First-principles data

We ran r2SCAN meta-GGA on YTlO3 in R32 (on the lattice of YInO3) and found that its lowest optical phonon frequency at Γ (imaginary shown as negative) is 112.6 cm⁻¹.
Experiment gives unstrained Na2NiAlF7 (phase not stated) an ordered moment of 1.1 μB (for Ni, 4.2 K, neutron diffraction). We ran HSE06 hybrid DFT on Na2NiAlF7 weberite (+2.4% shear, axes [100] and [001]) and found that its largest local magnetic moment (spin contribution) is 1.760 μB.
We ran DFT (PBEsol) on Al4HfZrC5 in R3m (-1% biaxial strain in the (0001) plane) and found that its V/N is 12 Å³/atom.
We ran DFT (PBEsol) on RhCo4Ni in P3m1 and found that its theoretical band gap is 0.0 eV.